ωB97X-D3(BJ) gives the gas-phase oxidative addition CuCp + CH3CH2I → Cu(C2H5)CpI (remark: a species has a lower, rearranged form) an interatomic distance of the former C–I bond in the product of 3.27 Å, a Mayer bond order (MBO) of the cleaved C–I bond in the product of 0.05, a new Cu–C bond length in the product of 1.96 Å, a MBO of the newly formed Cu–C bond in the product of 0.81, a new Cu–I bond length in the product of 2.43 Å and a MBO of the newly formed Cu–I bond in the product of 0.96.